Simulation summary

Pb$_3$SiGe$_4$ [Amm2] by DFT (r2SCAN) (remark: metallic, and in good metals electrons carry most of the heat; the lattice part leaves out scattering by electrons, so may be too high) -> frequency of the lowest Γ-point optical mode (negative values denote imaginary frequencies) 23.61 cm^-1, lattice thermal conductivity (κ$_{xx}$ + κ$_{yy}$ + κ$_{zz}$)/3 at 300 K 5.194 W m⁻¹ K⁻¹, average κ$_L$ at 300 K (isotopically pure) 5.322 W m⁻¹ K⁻¹
D022 VPd$_3$ [I4/mmm], [100], [001] shear strain component = +3% by DFT (r2SCAN) -> magnetization M 0.3 μ_B/atom